Simulation summary

Task: estimate the PBEsol result for Li_i (q = 0) in Sr3Li4Si2N6 (space group C2/m) (45-site supercell, all Δμ = 0 relative to the elemental phases).
Answer: E_f 1.90 eV

Task: estimate the HSE06 result for a neutral Ta vacancy (next to 4 Ta and 12 V) in Ta3V8Au (space group P3m1) (36-atom cell, from the pure elements) (remark: doubtful: it includes the strain energy of another functional's geometry).
Answer: E_f 6.47 eV

Q: What does SG4 give for Si_i (q = 0) in cubic BaSi2 (24-atom supercell, Si-rich conditions)?
A: The E_f is 2.40 eV.

Q: What does r2SCAN give for V_Ti (q = 0) (8-fold site) in Ti5Pt3 intermetallic (space group P6_3/mcm) (32-atom supercell, Ti-rich conditions)?
A: The E_f is 1.56 eV.

Q: What does r2SCAN-L give for V_Pt (q = 0) in PtNiCuAl3 intermetallic (space group P3m1) (36-site supercell, all Δμ = 0 relative to the elemental phases) (remark: doubtful: it includes the strain energy of another functional's geometry)?
A: The E_f is 2.02 eV.

Task: estimate the PBEsol result for V_Hf (q = 0) (3-fold site) in chromium hafnium carbide (Cr2Hf2C3) (space group R3m) (28-site supercell, all Δμ = 0 relative to the elemental phases) (remark: doubtful).
Answer: E_f 5.17 eV

Q: What does SevenNet-l3i5 (machine-learned potential) give for a neutral Cs interstitial in CsHgAlF6 (space group P312) (27-atom cell, from the pure elements)?
A: The E_f is -2.44 eV.

Q: What does rMS-RPBEl give for a neutral W vacancy (site 1 of 2) in Ta5W2VC8 (space group Cm) (48-atom cell, from the pure elements) (remark: doubtful: it includes the strain energy of another functional's geometry)?
A: The E_f is 1.83 eV.

Q: What does HSE06 give for Ti_Zr (q = 0) (4-fold site) in zirconium titanium nitride (Zr2TiN2) (space group C2/m) (30-site supercell, all Δμ = 0 relative to the elemental phases) (remark: doubtful: it includes the strain energy of another functional's geometry)?
A: The E_f is 0.38 eV.

Task: estimate the r2SCAN+SOC result for Vac_V (q = 0) (site 2 of 4) in V15Ru intermetallic (space group Pm-3m) (32-atom supercell, Ru-rich conditions).
Answer: E_f 2.23 eV

Task: estimate the SevenNet-l3i5 (machine-learned potential) result for a neutral Sn vacancy (site 1 of 6) in Sn3Si2 (space group Cm) (30-atom cell, Si-rich).
Answer: E_f 0.96 eV

Task: estimate the PBEsol result for a neutral O interstitial in CsMnCl3 (space group Pm-3m) (30-atom cell, from the pure elements).
Answer: E_f 0.88 eV

Task: estimate the PET-OMAD-S (machine-learned potential) result for V_Ga (q = 0) in scandium gallium telluride (Sc5Ga2Te) (space group Fmmm) (32-site supercell, all Δμ = 0 relative to the elemental phases).
Answer: E_f 2.36 eV

Task: estimate the TM result for C_i (q = 0) in hafnium molybdenum carbide (Hf4MoC5) (space group R-3m) (30-site supercell, all Δμ = 0 relative to the elemental phases) (remark: doubtful: it includes the strain energy of another functional's geometry).
Answer: E_f 3.85 eV

Q: What does HSE06 give for V_Ga (q = 0) (site 3 of 4) in Y2ScGa9 intermetallic (space group P4/mmm) (48-site supercell, all Δμ = 0 relative to the elemental phases) (remark: doubtful: it includes the strain energy of another functional's geometry)?
A: The E_f is 0.82 eV.

Q: What does r2SCAN give for Vac_C (q = 0) (next to 1 Mo, 3 Ta and 2 V) in tantalum vanadium molybdenum carbide (Ta4VMoC4) (space group P-1) (30-site supercell, all Δμ = 0 relative to the elemental phases)?
A: The E_f is 0.62 eV.

Q: What does SOGGA give for Ga_Br (q = 0) (site 1 of 2) in GaAgBr2I2 (space group P1) (30-site supercell, all Δμ = 0 relative to the elemental phases) (remark: doubtful: it includes the strain energy of another functional's geometry)?
A: The E_f is 2.50 eV.

Q: What does r2SCAN give for Cd_i (q = 0) in Cd2STe (space group I-42d) (40-site supercell, all Δμ = 0 relative to the elemental phases)?
A: The E_f is 2.22 eV.

Q: What does r2SCAN+D3(BJ)-ATM give for Se_i (q = 0) in TiZrSi2Se2 (space group P4mm) (48-site supercell, all Δμ = 0 relative to the elemental phases) (remark: doubtful)?
A: The E_f is 5.28 eV.

Q: What does PET-OMat-S (machine-learned potential) give for V_Ta (q = 0) in tantalum niobium carbide (TaNbC) (space group P3m1) (27-site supercell, all Δμ = 0 relative to the elemental phases)?
A: The E_f is 4.30 eV.

Q: What does HSE06 give for H_i (q = 0) in Ca5Se4Te (space group I4/m) (30-site supercell, all Δμ = 0 relative to the elemental phases) (remark: doubtful: it includes the strain energy of another functional's geometry)?
A: The E_f is 2.07 eV.

Task: estimate the r2SCAN+SOC result for a neutral C vacancy (next to 3 Nb and 1 Si) in NbTi2Si2C5 (space group P3m1) (30-atom cell, from the pure elements).
Answer: E_f 0.92 eV

Task: estimate the SCAN result for In_i (q = 0) in GaIn5As3Sb3 (space group P3m1) (36-site supercell, all Δμ = 0 relative to the elemental phases) (remark: doubtful: it includes the strain energy of another functional's geometry).
Answer: E_f 1.82 eV

Q: What does r2SCAN+D3(BJ) give for Cu_i (q = 0) in barium niobium oxide (BaNb2O6) (space group C2/m) (27-site supercell, all Δμ = 0 relative to the elemental phases) (remark: doubtful: it includes the strain energy of another functional's geometry)?
A: The E_f is 2.54 eV.

Task: estimate the PET-OMAD-S (machine-learned potential) result for a neutral Se-on-Te antisite in Pt3S2Se2Te2 (space group C2/m) (27-atom cell, from the pure elements) (remark: doubtful: it includes the strain energy of another functional's geometry).
Answer: E_f -0.09 eV

Q: What does PBEsol give for O_i (q = 0) in FeAgS2O8 (space group C2/m) (36-site supercell, all Δμ = 0 relative to the elemental phases) (remark: not the ground state)?
A: The E_f is 1.76 eV.

Task: estimate the HSE06 result for Vac_F (q = 0) in VFeP2O8F2 (space group P-1) (28-site supercell, all Δμ = 0 relative to the elemental phases) (remark: doubtful: it includes the strain energy of another functional's geometry).
Answer: E_f 2.56 eV

Task: estimate the SevenNet-l3i5 (machine-learned potential) result for V_Al (q = 0) (4-fold site) in Al3NiRh2TiHf2 (space group Amm2) (27-site supercell, all Δμ = 0 relative to the elemental phases).
Answer: E_f 2.09 eV

Task: estimate the r2SCAN result for V_Al (q = 0) (site 1 of 4) in gallium aluminum phosphide (GaAlP2) (space group C2) (32-site supercell, all Δμ = 0 relative to the elemental phases).
Answer: E_f 5.29 eV

Task: estimate the LDA result for Sn_Ge (q = 0) (site 6 of 6) in tin germanide (SnGe3) (space group R3m) (32-atom supercell, Ge-rich conditions) (remark: doubtful: it includes the strain energy of another functional's geometry).
Answer: E_f 0.11 eV

Task: estimate the PBEsol result for V_In (q = 0) (site 4 of 4) in Ga2In4P3Sb3 (space group P1) (36-site supercell, all Δμ = 0 relative to the elemental phases).
Answer: E_f 1.15 eV

Task: estimate the rVV10 result for V_Se (q = 0) in WSeTe (space group Pmmn) (24-site supercell, all Δμ = 0 relative to the elemental phases).
Answer: E_f 2.92 eV